Calculations on OsTiBiO₆ (No. 4) with HSE06 yield a max. atomic moment of 1.31 μ_B, a magnetic polarization J of 0.00 T and a FM stabilisation energy against the most favourable competing order of -54 meV per magnetic atom.
With r²SCAN+U, we obtain for MnLa₂SrO₆ (No. 7) a max. atomic moment of 2.67 μ_B, a magnetic polarization J of 0.00 T and a FM stabilisation energy against the most favourable competing order of -2 meV per magnetic atom.
With r²SCAN+U, we obtain for NiCr2ReO6 (R-3) a max. atomic moment of 2.39 μ_B, a magnetic polarization J of 0.53 T and a FM stabilisation energy against the most favourable competing order of -115 meV per magnetic atom.
Calculations on CoMnB (No. 62) with r2SCAN yield a max. atomic moment of 3.11 μ_B, a magnetic polarization J of 1.84 T, an unsigned degree of spin polarisation at EF of 38 % and a FM stabilisation energy against the most favourable competing order of 19 meV per magnetic atom.
With r2SCAN, we obtain for MnCa₂GeO₆ (No. 14) (remark: the magnetic order is undecided) a max. atomic moment of 2.49 μ_B, a magnetic polarization J of 0.34 T and a FM stabilisation energy against the most favourable competing order of 0.0 meV per magnetic atom.
With r2SCAN, we obtain for Mn2Co4SiAs (P4/mmm) a max. atomic moment of 3.35 μ_B, a magnetic polarization J of 1.42 T, an unsigned degree of spin polarisation at EF of 100 % and a FM stabilisation energy against the most favourable competing order of 208 meV per magnetic atom.
Calculations on ZrAlMnO₅ (No. 55) with r²SCAN+U yield a max. atomic moment of 3.27 μ_B, a magnetic polarization J of 0.00 T and a FM stabilisation energy against the most favourable competing order of -18 meV per magnetic atom.
Calculations on 2H-NbS₂ with r²SCAN+rVV10 yield a max. atomic moment of 0.42 μ_B, a magnetic polarization J of 0.00 T and a FM stabilisation energy against the most favourable competing order of -6 meV per magnetic atom.
Calculations on Ni₂CuBiO₆ (No. 62) with r²SCAN+U+rVV10 yield a max. atomic moment of 1.68 μ_B, a magnetic polarization J of 0.00 T and a FM stabilisation energy against the most favourable competing order of -11 meV per magnetic atom.
With r²SCAN+U, we obtain for SnCu₃O₅ (No. 19) a max. atomic moment of 0.71 μ_B, a magnetic polarization J of 0.00 T and a FM stabilisation energy against the most favourable competing order of -6 meV per magnetic atom.
With r2SCAN, we obtain for Rh₂Ru₂Cr (No. 139) a max. atomic moment of 2.68 μ_B, a magnetic polarization J of 0.00 T, an unsigned degree of spin polarisation at EF of 0.00 % and a FM stabilisation energy against the most favourable competing order of -286 meV per magnetic atom.
With r2SCAN, we obtain for FeCoBa₄N₄ (No. 2) a max. atomic moment of 1.61 μ_B, a magnetic polarization J of 0.00 T and a FM stabilisation energy against the most favourable competing order of -25 meV per magnetic atom.
With r²SCAN+U, we obtain for MnY₃O₆ (No. 123) (remark: the magnetic order is undecided) a max. atomic moment of 3.48 μ_B, a magnetic polarization J of 0.38 T, an unsigned degree of spin polarisation at EF of 11 % and a FM stabilisation energy against the most favourable competing order of 2 meV per magnetic atom.
Calculations on Sn₃Pd₁₁Ni₂ (No. 123) with r2SCAN (remark: the magnetic order is undecided) yield a max. atomic moment of 1.11 μ_B, a magnetic polarization J of 0.15 T, an unsigned degree of spin polarisation at EF of 44 % and a FM stabilisation energy against the most favourable competing order of 0.1 meV per magnetic atom.
Calculations on ScB (No. 187) with r2SCAN (remark: the magnetic order is undecided) yield a max. atomic moment of 0.43 μ_B, a magnetic polarization J of 0.10 T, an unsigned degree of spin polarisation at EF of 5 % and a FM stabilisation energy against the most favourable competing order of 1 meV per magnetic atom.
With r2SCAN, we obtain for CaZrSi (P4/nmm) (remark: the magnetic order is undecided) a max. atomic moment of 0.08 μ_B, a magnetic polarization J of 0.04 T, an unsigned degree of spin polarisation at EF of 19 % and a FM stabilisation energy against the most favourable competing order of 1 meV per magnetic atom.
Calculations on ZrTaV2Se6 (P-3c1) with r²SCAN+rVV10 yield a max. atomic moment of 1.91 μ_B, a magnetic polarization J of 0.00 T, an unsigned degree of spin polarisation at EF of 0.00 % and a FM stabilisation energy against the most favourable competing order of -17 meV per magnetic atom.
With r2SCAN, we obtain for WRu₂O₆ (No. 13) a max. atomic moment of 0.37 μ_B and a magnetic polarization J of 0.00 T.
Calculations on Fe3AlO6 (Pna21) with r²SCAN+U yield a max. atomic moment of 3.90 μ_B, a magnetic polarization J of 0.56 T and a FM stabilisation energy against the most favourable competing order of -176 meV per magnetic atom.
Calculations on RhCs₂O₃ (No. 71) with r2SCAN (remark: the magnetic order is undecided) yield a max. atomic moment of 0.81 μ_B, a magnetic polarization J of 0.00 T, an unsigned degree of spin polarisation at EF of 0.00 % and a FM stabilisation energy against the most favourable competing order of -3 meV per magnetic atom.
Calculations on PdMgC (No. 143) with r2SCAN (remark: the magnetic order is undecided) yield a max. atomic moment of 0.32 μ_B, a magnetic polarization J of 0.03 T, an unsigned degree of spin polarisation at EF of 2 % and a FM stabilisation energy against the most favourable competing order of 0.0 meV per magnetic atom.
Calculations on Cr₅Ge (No. 164) with r2SCAN yield a max. atomic moment of 2.87 μ_B, a magnetic polarization J of 0.00 T and an unsigned degree of spin polarisation at EF of 0.00 %.
Calculations on AlMn₅Ti₃ (No. 12) with r2SCAN (remark: the magnetic order is undecided) yield a max. atomic moment of 2.80 μ_B, a magnetic polarization J of 0.26 T and an unsigned degree of spin polarisation at EF of 12 %.
Calculations on spinel Fe₂ZnO₄ (No. 227) with r²SCAN+U yield a max. atomic moment of 4.01 μ_B, a magnetic polarization J of 0.00 T and a FM stabilisation energy against the most favourable competing order of -6 meV per magnetic atom. Experiment gives Fe2ZnO4 (Fd-3m) an ordered moment of 4 μB (spinel, for Fe, extrapolated to 0 K). Experiment gives Fe2ZnO4 (spinel, Fd-3m) a saturation magnetisation of 0.319 T (film, nanostructure, sputtered, annealed 200 C in air, nanocrystalline, cation-disordered, field in plane).